Simulation summary

CaCuO2 (P4/mmm), along: 0 0 1 / r²SCAN / σ_ideal (tension ∥ c) 35.2 GPa / critical strain at the ideal tensile strength 44 %
Mo6AgC (R-3) / r²SCAN / density 9.82 g cm⁻³ / signed distance to the hull of all other phases (positive above) 329 meV/atom / atomisation energy per atom 5.25 eV/atom / density of states at the Fermi energy 0.55 per eV per atom
InSn3Sb (C2/m) / HSE06 with spin-orbit coupling / E_inv (HSE06, negative for inverted bands) -0.57 eV
NiBe2 (Cmcm) / r²SCAN / calculated energy gap 0.0 eV
Ta4Si3 (Cmcm) / r²SCAN / net magnetic moment μ 0.0 μ_B/atom
TmCrGe (P4/nmm) / r²SCAN (remark: 4f moments left out) / net magnetic moment μ 0.0 μ_B/atom
YCoO3 (Pnma) / HSE / calculated minimum vertical gap between the valence and conduction bands 3.22 eV / density 6.42 g cm⁻³ / signed distance to the hull of all other phases (positive above) 32 meV/atom
C2NF3 (R3m) / GW (G0W0 from r2SCAN) / calculated energy gap 13.3 eV
ZrNb3Mn4Si4 (P-62m) / DFT-LDA (remark: the magnetic order is undecided) / net magnetic moment μ 0.0 μ_B/atom
TiMnAuP (P4/nmm) / r2SCAN+rVV10 (remark: the magnetic order is undecided) / net magnetic moment μ 0.2 μ_B/atom
Sr3SnOS4 (P63/mmc) / r²SCAN / calculated energy gap 1.2 eV
TcSi (P213) / r²SCAN / density 7.84 g cm⁻³ / atomisation energy per atom 5.99 eV/atom / density of states at the Fermi energy 0.682 per eV per atom [experiment: density = 7.848 g/cm³ (X-ray)]
Y4Si3 (I-43d), spin-restricted / r²SCAN / formation energy -0.8 eV/atom
Li2Ti3VN6 (C2/m), (10-1) surface / GGA-PBEsol / surface energy γ 1.0 J/m2
Cu4MoO5 (Cm) / r²SCAN / cell volume per atom 13 Å³ per atom
Mn2Fe2Co (R3m) / r²SCAN / modulus of rigidity 81 GPa / E-modulus 203 GPa